{"formula": "diffusion of the interstitial H along the (11-21) twin boundary in WC-type TaN", "xc": "r2SCAN meta-GGA", "remark": "not checked against measurements", "migration energy barrier in the [1-100] direction [eV]": 1.03, "migration energy barrier in the [11-2-6] direction [eV]": 1.03, "excess migration barrier over bulk for the easiest direction [eV]": -1.11, "migration barrier in the easiest direction minus the bulk's, plus the segregation energy [eV]": -1.27}
{"formula": "zirconium carbide", "sg": "#225", "case": "vacancy-mediated magnesium diffusion, on Zr's site, paired with a vacancy of Zr", "xc": "optB86b-vdW on r²SCAN geometries", "remark": "not checked against measurements; a lower path may be missing; activation energies built on it missed their lab check", "barrier to long-range 3D migration [eV]": 5.77, "highest transition-state energy among the impurity hops, referenced to the ground-state impurity–vacancy complex [eV]": 3.49}
{"formula": "vanadium nitride", "sg": "#187", "case": "vacancy-mediated zinc diffusion, on V's site, paired with a vacancy of V", "xc": "RPBE on r²SCAN geometries", "remark": "not checked against measurements; a structure wasn't relaxed in its final electronic state; activation energies built on it missed their lab check", "migration barrier within the (001) plane [eV]": 2.52, "upper bound on the migration barrier for three-dimensional diffusion [eV]": 2.92, "highest transition-state energy among the impurity hops, referenced to the ground-state impurity–vacancy complex [eV]": 1.00}
{"formula": "titanium carbide", "sg": "#225", "case": "vacancy-mediated indium diffusion, on C's site, paired with a vacancy of C", "xc": "PBEsol on r²SCAN geometries", "remark": "not checked against measurements; activation energies built on it missed their lab check", "barrier to long-range 3D migration [eV]": 3.06, "highest transition-state energy among the impurity hops, referenced to the ground-state impurity–vacancy complex [eV]": 1.86}
{"formula": "niobium nitride Nb4N3", "sg": "#139", "case": "vacancy-mediated titanium diffusion, on Nb's site, paired with a vacancy of Nb", "xc": "optB86b-vdW on r²SCAN geometries", "remark": "not checked against measurements; activation energies built on it missed their lab check", "migration barrier within the (001) plane [eV]": 3.53, "upper bound on the migration barrier for three-dimensional diffusion [eV]": 4.18, "highest transition-state energy among the impurity hops, referenced to the ground-state impurity–vacancy complex [eV]": 3.53}
{"formula": "Ti2N", "sg": "P42/mnm", "case": "Ca migration by the vacancy mechanism, on Ti's site, paired with a vacancy of Ti", "xc": "optB86b-vdW on r²SCAN geometries", "remark": "not checked against measurements; activation energies built on it missed their lab check", "diffusion barrier along [001] [eV]": 2.30, "upper bound on the migration barrier for three-dimensional diffusion [eV]": 2.46, "highest transition-state energy among the impurity hops, referenced to the ground-state impurity–vacancy complex [eV]": 0.59}
{"formula": "iridium oxide", "sg": "#136", "case": "vacancy-mediated silver diffusion, on Ir's site, paired with a vacancy of Ir", "xc": "RPBE on r²SCAN geometries", "remark": "not checked against measurements; a structure wasn't relaxed in its final electronic state; activation energies built on it missed their lab check", "diffusion barrier along [001] [eV]": 4.00, "upper bound on the migration barrier for three-dimensional diffusion [eV]": 4.14, "highest transition-state energy among the impurity hops, referenced to the ground-state impurity–vacancy complex [eV]": 4.00}
{"formula": "hafnium nitride", "sg": "#225", "case": "migration of the beryllium interstitial", "xc": "r2SCAN meta-GGA", "remark": "not checked against measurements", "barrier to long-range 3D migration [eV]": 1.95, "formation energy of the highest transition state for Be migration, referenced to bulk Be [eV]": 6.82, "ΔE (true interstitial − most stable form, on a host atom's site) [eV]": 0.59, "Em for the direct interstitial mechanism, solute never residing on a host site [eV]": 1.36}
{"formula": "diffusion of the interstitial C in bulk θ-CuAl2", "xc": "RPBE+D4", "remark": "the same calculation in r2SCAN missed its lab check", "activation barrier for migration [eV]": 0.87}
{"formula": "diffusion of the interstitial O along the coincidence interface of Al3Sc(111) with N-terminated TiN(111)", "case": "matched at 1:4 surface cells, rotated by 0°, TiN strained by -3.4% and -3.4%", "xc": "RPBE", "remark": "the same calculation in r2SCAN missed its lab check; an idealized interface", "migration energy barrier in the [10-1] direction [eV]": 0.94, "migration energy barrier in the [-12-1] direction [eV]": 0.94, "excess migration barrier over bulk for the easiest direction [eV]": 0.42, "migration barrier in the easiest direction minus the bulk's, plus the segregation energy [eV]": -0.45}
{"formula": "ZrSiO4", "sg": "I41/amd", "case": "Be migration by the interstitial mechanism, path: the lowest for long-range travel along one line, charge +2", "xc": "HSE06 hybrid DFT", "remark": "not checked against measurements", "migration energy ΔEm [eV]": 0.36, "pressure derivative of the migration barrier, dE_m/dP [Å^3]": 0.7, "dE_m/dε for in-plane biaxial strain, (001) plane (ε > 0 in tension) [meV/%]": -30, "minimum strain derivative of the migration barrier over orientations, uniaxial stress along [100] (tensile strain positive) [meV/%]": -17, "maximum strain derivative of the migration barrier over orientations, uniaxial stress along [100] (tensile strain positive) [meV/%]": -11}
{"formula": "tungsten", "sg": "#223", "case": "vacancy-mediated sodium diffusion, on W's site, paired with a vacancy of W", "xc": "RPBE on r²SCAN geometries", "remark": "not checked against measurements", "diffusion barrier along [010] [eV]": 3.32, "upper bound on the migration barrier for three-dimensional diffusion [eV]": 3.57, "highest transition-state energy among the impurity hops, referenced to the ground-state impurity–vacancy complex [eV]": 2.74, "binding energy of the solute–vacancy pair (positive values mean binding) [eV]": 1.11}
{"formula": "cubic zinc sulfide", "case": "migration of the indium interstitial, path: the lowest for long-range travel, charge +1", "xc": "HSE06 hybrid DFT", "remark": "not checked against measurements", "migration energy ΔEm [eV]": 0.28}
{"formula": "niobium nitride", "sg": "#187", "case": "vacancy-mediated manganese diffusion, on Nb's site, paired with a vacancy of Nb", "xc": "RPBE on r²SCAN geometries", "remark": "not checked against measurements; activation energies built on it missed their lab check", "migration barrier within the (001) plane [eV]": 2.46, "upper bound on the migration barrier for three-dimensional diffusion [eV]": 3.16, "highest transition-state energy among the impurity hops, referenced to the ground-state impurity–vacancy complex [eV]": 1.47}
{"formula": "substitutional Si–V_Rh pair diffusion along the Σ3 (112)[1-10] symmetric tilt grain boundary in CsCl-type RhAl", "xc": "RPBE", "remark": "not checked against measurements; the defect's lowest form includes an antisite, and might come apart; a path might leave an antisite behind", "migration energy barrier in the [1-10] direction [eV]": 3.17, "migration energy barrier in the [11-1] direction [eV]": 3.30, "excess migration barrier over bulk for the easiest direction [eV]": 0.07, "migration barrier in the easiest direction minus the bulk's, plus the segregation energy [eV]": -1.39}
{"formula": "diffusion of the pair of substitutional P and a vacancy on Si sites along the (011) twin boundary in C54 TiSi2", "case": "with a the shortest axis and c the longest", "xc": "DFT (PBEsol)", "remark": "not checked against measurements", "migration energy barrier in the [100] direction [eV]": 0.97, "migration energy barrier in the [01-1] direction [eV]": 0.97, "excess migration barrier over bulk for the easiest direction [eV]": 0.30, "migration barrier in the easiest direction minus the bulk's, plus the segregation energy [eV]": -0.14}
{"formula": "diffusion of the pair of substitutional Ti and a vacancy on Si sites along the (112)[1-10] symmetric tilt grain boundary in C11b WSi2", "xc": "DFT (PBEsol)", "remark": "not checked against measurements", "migration energy barrier in the [11-1] direction [eV]": 4.32}
{"formula": "wurtzite BeO", "sg": "P63mc", "case": "In migration by the interstitial mechanism, path: the lowest for long-range travel, charge +1", "xc": "DFT (PBEsol)", "remark": "not checked against measurements", "migration energy ΔEm [eV]": 2.28}
{"formula": "zirconium", "sg": "#194", "case": "vacancy-mediated tin diffusion, on Zr's site, paired with a vacancy of Zr", "xc": "r2SCAN meta-GGA", "remark": "not checked against measurements", "migration barrier within the (001) plane [eV]": 0.96, "upper bound on the migration barrier for three-dimensional diffusion [eV]": 1.21, "highest transition-state energy among the impurity hops, referenced to the ground-state impurity–vacancy complex [eV]": 0.96, "binding energy of the solute–vacancy pair (positive values mean binding) [eV]": 0.12}
{"formula": "diffusion of the pair of substitutional Al and a vacancy on Ni sites along the (011) twin boundary in MnP-type NiSi", "xc": "r2SCAN meta-GGA", "remark": "not checked against measurements; a path might leave an antisite behind", "migration energy barrier in the [100] direction [eV]": 2.16, "migration energy barrier in the [01-1] direction [eV]": 2.17, "excess migration barrier over bulk for the easiest direction [eV]": -0.07, "migration barrier in the easiest direction minus the bulk's, plus the segregation energy [eV]": -0.82}